Calculated properties

With r²SCAN, we obtain for tetragonal CaH3Li (#127) a calculated density of 1.75 g/cm^3, an E_compound − E_competing phases of 30 meV/atom and an E_coh of 2.69 eV atom⁻¹. Calculations on orthorhombic aluminum arsenate (#65) with G₀W₀@r²SCAN yield a minimum over k of Ec(k) − Ev(k) in r2SCAN-based G0W0 of 4.51 eV and a difference between the direct and fundamental band gaps (G0W0 from r2SCAN) of 0.00 eV. Calculations on the SiO2(0.7 nm)/HfO2(2.1 nm)/TiC structure having 1 Al and 2 Zr in its capping plane, 3 atom(s) missing from its oxygen plane and 4 missing from its contact plane with PBE yield a VT of 1.13 V, a log10(JG) of -14.9 A/cm², a channel carrier density ns of 5.14e-08 10¹²/cm², an EWF of 5.33 eV and a separation work of 8.22 J m-2. Calculations on rhombohedral Al7Cu2Y3 (#166) with r²SCAN yield a computed energy gap of 0.00 eV. With r²SCAN, we obtain for trigonal C5Ga2Nb2Ti4 (#164) a calculated density of 5.98 g/cm^3, an E_compound − E_competing phases of 33 meV/atom, an E_coh of 6.58 eV atom⁻¹ and a total density of states (TDOS) at EF of 0.40 per eV per atom. Calculations on BiSI (P3m1) with r²SCAN+rVV10 yield a net magnetic moment μ of 0.00 Bohr magnetons per atom. Calculations on a (103)-oriented alpha-tungsten disilicide surface with r²SCAN yield a surface formation energy of 2.57 J m-2. With r²SCAN+rVV10, we obtain for triclinic H5N5Th4 (#1) a formation energy from the elements of -1.30 eV atom⁻¹. Calculations on Si: the Si(001) surface with 1 C, 2 O and 3 H added, structure dee4b5 with PBEsol yield an energy relative to the initial configuration of 0.05 eV. Calculations on a (001)-oriented tetragonal NpPt2Si2 surface (#129) with RPBE yield a DFT-RPBE adsorption energy E_ads of H of -0.39 eV, a CO adsorption energy using the revised PBE functional of Hammer, Hansen and Nørskov of -1.63 eV and a RPBE ΔΔE_ads (H − CO) of 1.24 eV. With HSE (33% exact exchange) with charged-cell correction, we obtain for 10^17.5 cm⁻³ Cd-doped GaAs from growth at 675 °C and anion share 0.4 an acceptor ionization energy of 0.0342 eV. With r²SCAN, we obtain for hexagonal BF3Mg3O3 (#176) a formation energy from the elements of -3.34 eV atom⁻¹.